DFT results

We ran r2SCAN on SrAu5Al2As (P2_1/m) and found that its formation energy is -0.53 eV per atom.
We ran r2SCAN on AgAl3O5 (Cm) and found that its formation energy is -2.76 eV per atom.
When Mn3NiCu2 (P42/mmc) is calculated with r2SCAN (remark: not an altermagnet), the degree of spin polarisation of a current flowing in the best direction is 0.00 %, the maximal altermagnetic spin-splitting energy is 0.00 eV and the avg. altermagnetic splitting ΔE_avg is 0.000 eV.
When Ti6MnSn2 (P-62m) is calculated with r2SCAN, the theoretical density is 6.06 g/cc, the formation energy ΔEcp relative to the most competing phases is 51 meV/atom, the E_coh per atom is 4.47 eV per atom and the Fermi-level density of states is 0.64 per eV per atom.
When CoInSn2 (P2_1/m) is calculated with r2SCAN, the theoretical density is 7.89 g/cc, the formation energy ΔEcp relative to the most competing phases is 54 meV/atom, the E_coh per atom is 3.36 eV per atom and the Fermi-level density of states is 0.37 per eV per atom.
We ran r2SCAN on a MgGa6GeAs8(311) slab (F-43m) and found that its surface energy γ is 0.86 J/m2.
When RhIrS3 (P2_1/c) is calculated with r2SCAN+rVV10, the volume is 15.7 Å^3/atom.
We ran r2SCAN on Sc2Re (P-3) (remark: the magnetic order is undecided) and found that its magnetic moment per atom is 0.20 Bohr magnetons per atom.
When FeCoGe2 (P6/mmm) (compare: mixture) is calculated with BEEF-vdW against the same mixture relaxed again, the reaction energy for formation from competing phases with the BEEF-vdW functional is 2 meV/atom.
We ran PBEsol+DMFT at 600 K with a fixed double counting, paramagnetic on MnAl3 (I4/mmm) (double counting: fixed, bands: pbesol, kelvin: 600) and found that its paramagnetic DMFT band gap is 0.0 eV, its maximum single-axis long-lived local moment of the paramagnetic phase from DMFT is 1.84 Bohr magnetons and its largest instantaneous local magnetic moment along one axis from DMFT is 2.50 Bohr magnetons. In the lab, MnAl3 (phase not stated) shows a band gap of 0 eV (metallic, no gap).
We ran r2SCAN on Y2Pt3Si (Pc) and found that its volume is 19.2 Å^3/atom.
We ran evGW0 on gamma-InSe and found that its calculated band gap Eg is 1.52 eV. Measurements on InSe (R3m) find a band gap of 1.26 eV (γ, single crystal, 300 K, direct).
When NaBaAlWO6 (P4_2/mmc) is calculated with r2SCAN, the magnetic moment per atom is 0.00 Bohr magnetons per atom.
We ran r2SCAN on Fe3CoB3 (I-4m2) and found that its calculated band gap Eg is 0.00 eV.
We ran r2SCAN+rVV10 on Ta3SiBi2 (Cmce) and found that its volume is 22.0 Å^3/atom.
When Sr5Fe3F19 (Cc) is calculated with r2SCAN+U, the compression modulus is 59 GPa.